First-principles data

## LiSi2N3 (Cmc21), C on N's site, site 8b at 0.2 0.36 0.13
r²SCAN with HSE06 band edges results
(0/1+) defect level above the top of the valence band: 0.44 eV
(0/1+) defect level below the bottom of the conduction band: 6.07 eV
(1−/0) defect level above the top of the valence band: 2.10 eV
(1−/0) defect level below the bottom of the conduction band: 4.40 eV

## monoclinic HfO2 (P21/c, #14), complex of a Lu atom occupying a Hf lattice site and a Sr atom occupying a Hf lattice site (Lu_Hf–Sr_Hf)
PBE0 results
remark: the host may rearrange around Lu_Hf–Sr_Hf(-1)
(3−/1−) defect level above the top of the valence band: 2.06 eV